First-principles data

According to PBE+D3(BJ), HfS₄Sn (P3̄m1) (+1.2% (0001) biaxial strain) has a volume of 22.5 Å³ per atom. At the PET-OMAD-S (machine-learned potential) level, Al₈CsY (C2/m) (remark: without LO-TO splitting) shows a highest zone-center phonon of 367 cm⁻¹. According to MACE-MPA-0 (machine-learned potential), Al₃N₇Sc₄ (Immm) (-2.4% (001) biaxial strain) has a volume of 9.9 Å³ per atom. According to SevenNet-0 (machine-learned potential), Co₇CuNb₄ (P2/m) (uniaxial [001] strain of +1%) has an energy relative to the unstrained cell of 0.477 meV/atom and a uniaxial stress, positive in tension of 1.179 GPa.